{"formula": "Pb3O4", "sg": "Pbam", "case": "(110) surface, ending in O over 2 Pb", "xc": "r2SCAN meta-GGA", "half the trace of the surface stress tensor (tensile positive) [N/m]": 0.3}
{"formula": "Ga2La2Te", "sg": "R-3m", "case": "(0001) surface, terminated by half a layer of Te over La", "xc": "r2SCAN+rVV10", "half the trace of the surface stress tensor (tensile positive) [N/m]": 0.3}
{"formula": "GaAuTi6", "sg": "Pm-3", "case": "(1 1 0) surface, terminated by half a layer of Ti over 2 Ti and AuGa", "xc": "r2SCAN meta-GGA", "half the trace of the surface stress tensor (tensile positive) [N/m]": 0.5}
{"formula": "La2AgSn2", "sg": "C2/m", "case": "(010) surface, ending in La2AgSn2 over La2AgSn2", "xc": "r2SCAN meta-GGA", "half the trace of the surface stress tensor (tensile positive) [N/m]": 0.4}
{"formula": "Ti7HfN8", "sg": "Fm-3m", "case": "(1 1 0) surface, terminated by half a layer of Ti4N4 over HfTi3N4", "xc": "r2SCAN meta-GGA", "half the trace of the surface stress tensor (tensile positive) [N/m]": 0.1}
{"formula": "SnV4S8", "sg": "F-43m", "case": "(110) surface, ending in S (out of VS) over half a plane of S, V (out of VS), SnV2S4, VS, 2 S, VS and SnV2S4", "xc": "r2SCAN meta-GGA", "half the trace of the surface stress tensor (tensile positive) [N/m]": 0.5}
{"formula": "Sr3Cu2Ga4", "sg": "C2/m", "case": "(20-1) surface, ending in half a plane of Sr over Cu", "xc": "r2SCAN meta-GGA", "half the trace of the surface stress tensor (tensile positive) [N/m]": -0.2}
{"formula": "Ir2DyB2", "sg": "Fddd", "case": "(1 1 1) surface, terminated by Dy over B", "xc": "r2SCAN meta-GGA", "half the trace of the surface stress tensor (tensile positive) [N/m]": 0.8}
{"formula": "TiAl3N4", "sg": "Pm-3m", "case": "(1 1 0) surface, terminated by half a layer of Al2N2 over AlTiN2", "xc": "r2SCAN meta-GGA", "half the trace of the surface stress tensor (tensile positive) [N/m]": 3.0}
{"formula": "VSb2O5", "sg": "Pnma", "case": "(010) surface, ending in O over Sb", "xc": "r2SCAN+U", "half the trace of the surface stress tensor (tensile positive) [N/m]": -0.5}
{"formula": "Nb4MnS8", "sg": "P6_3/mmc", "case": "(0001) surface, terminated by half a layer of Mn over 4 S", "xc": "r2SCAN meta-GGA", "half the trace of the surface stress tensor (tensile positive) [N/m]": -0.1}
{"formula": "Al3Zr2C4", "sg": "P6_3/mmc", "case": "(10-10) surface, terminated by Al2C (out of Al4C4) over AlC2 (out of Zr2AlC2), 2 Zr (out of Zr2AlC2), Al2C3 (out of Al4C4) and Zr2AlC2", "xc": "r2SCAN meta-GGA", "half the trace of the surface stress tensor (tensile positive) [N/m]": 1.7}
{"formula": "AgCu4U", "sg": "F-43m", "case": "(1 0 0) surface, terminated by half a layer of Ag over 2 Cu", "xc": "r2SCAN meta-GGA", "half the trace of the surface stress tensor (tensile positive) [N/m]": 0.9}
{"formula": "Hg4TeSe2S", "sg": "I-42m", "case": "(101) surface, ending in half a plane of Te over Hg", "xc": "r2SCAN+rVV10", "half the trace of the surface stress tensor (tensile positive) [N/m]": 0.4}
{"formula": "PdLi2Sb", "sg": "F-43m", "case": "(1 1 0) surface, terminated by PdLi2Sb over PdLi2Sb", "xc": "r2SCAN meta-GGA", "half the trace of the surface stress tensor (tensile positive) [N/m]": -0.1}
{"formula": "CrNbP", "sg": "Pnma", "case": "(0 0 1) surface, terminated by Cr over P", "xc": "r2SCAN meta-GGA", "half the trace of the surface stress tensor (tensile positive) [N/m]": 1.9}